Q: What does r²SCAN shifted to the HSE06 gap give for MgPaF6 in I4/m?
A: The direct absorption edge (α = 1 μm⁻¹) is 5.95 eV, the theoretical absorption edge offset above E_g is 2.05 eV, the direct absorption edge (α = 10 μm⁻¹) is 6.06 eV, the α_dir(589 nm) is 0.00 per μm and the η_max of an ideal 0.5 μm thick solar cell (direct transitions only) is 0.0 %.

Q: What does r²SCAN+rVV10 shifted to the HSE06 gap give for C11H16N2O3 in P-1?
A: The direct absorption edge (α = 1 μm⁻¹) is 5.18 eV, the theoretical absorption edge offset above E_g is 0.33 eV, the direct absorption edge (α = 10 μm⁻¹) is 5.77 eV, the α_dir(589 nm) is 0.00 per μm and the η_max of an ideal 0.5 μm thick solar cell (direct transitions only) is 0.0 %.

Task: estimate the r²SCAN shifted to the HSE06 gap result for SrC2 in C2/m.
Answer: direct absorption edge (α = 1 μm⁻¹) 4.22 eV, theoretical absorption edge offset above E_g 0.50 eV, direct absorption edge (α = 10 μm⁻¹) 4.76 eV, α_dir(589 nm) 0.00 per μm and η_max of an ideal 0.5 μm thick solar cell (direct transitions only) 0.0 %

Q: What does r²SCAN shifted to the HSE06 gap give for Mg2GaSbO6 in R3?
A: The direct absorption edge (α = 1 μm⁻¹) is 4.61 eV, the theoretical absorption edge offset above E_g is 0.15 eV, the direct absorption edge (α = 10 μm⁻¹) is 5.24 eV, the α_dir(589 nm) is 0.00 per μm and the η_max of an ideal 0.5 μm thick solar cell (direct transitions only) is 0.0 %.

Task: estimate the r²SCAN shifted to the HSE06 gap result for CaAl2S4 in Fddd.
Answer: direct absorption edge (α = 1 μm⁻¹) 5.12 eV, theoretical absorption edge offset above E_g 0.54 eV, direct absorption edge (α = 10 μm⁻¹) 5.58 eV, α_dir(589 nm) 0.00 per μm and η_max of an ideal 0.5 μm thick solar cell (direct transitions only) 0.0 %

Task: estimate the r²SCAN+rVV10 shifted to the HSE06 gap result for C11H9ClN4O4 in P-1.
Answer: direct absorption edge (α = 1 μm⁻¹) 3.49 eV, theoretical absorption edge offset above E_g 0.19 eV, direct absorption edge (α = 10 μm⁻¹) 3.54 eV, α_dir(589 nm) 0.00 per μm and η_max of an ideal 0.5 μm thick solar cell (direct transitions only) 1.4 %

Task: estimate the r²SCAN+rVV10 shifted to the HSE06 gap result for Mg2GeBr6 in P-31m.
Answer: direct absorption edge (α = 1 μm⁻¹) 4.05 eV, theoretical absorption edge offset above E_g 0.07 eV, direct absorption edge (α = 10 μm⁻¹) 4.45 eV, α_dir(589 nm) 0.00 per μm and η_max of an ideal 0.5 μm thick solar cell (direct transitions only) 0.0 %

Task: estimate the r²SCAN+U shifted to the HSE06 gap result for LiAgUCl6 in P-31c.
Answer: direct absorption edge (α = 1 μm⁻¹) 3.13 eV, theoretical absorption edge offset above E_g 0.06 eV, direct absorption edge (α = 10 μm⁻¹) 3.88 eV, α_dir(589 nm) 0.00 per μm and η_max of an ideal 0.5 μm thick solar cell (direct transitions only) 2.0 %